Calculations on gaseous Bi(vinyl)3 (name: trivinylbismuth) with ωB97X-D3(BJ) yield a zero-point energy of 3.437 eV.

With ωB97X-D3(BJ), we obtain for gaseous AlMe2(NHtBu)⁻ (doublet, anion of: (tert-butylamido)dimethylaluminium) (remark: the ion is at best metastable) a zero-point energy of 5.670 eV.

With ωB97X-D3(BJ), we obtain for gaseous CuCp(OH) (name: (cyclopentadienyl)(hydroxo)copper) a zero-point energy of 2.614 eV.

With ωB97X-D3(BJ), we obtain for gaseous ZrCl4(PH3)⁺ (doublet, cation of: tetrachloro(phosphine)zirconium) a zero-point energy of 0.886 eV.

Calculations on gaseous FeOCl2 (name: dichlorooxoiron) with ωB97X-D3(BJ) yield a zero-point energy of 0.141 eV.

Calculations on gaseous Te(iPr)2⁻ (doublet, in loosely held pieces, anion of: diisopropyltellurium) with ωB97X-D3(BJ) (remark: the ion is at best metastable) yield a zero-point energy of 4.972 eV.

With ωB97X-D3(BJ), we obtain for gaseous SiMe2(OSiMe3)⁻ (singlet, anion of: dimethyl(trimethylsiloxo)silicon) a zero-point energy of 5.112 eV.

With ωB97X-D3(BJ), we obtain for gaseous FeMe⁺ (quintet, cation of: methyliron) a zero-point energy of 0.940 eV, a lowest harmonic vibrational frequency of 557 cm^-1 and a harmonic wavenumber of the highest-frequency mode of 3165 cm^-1.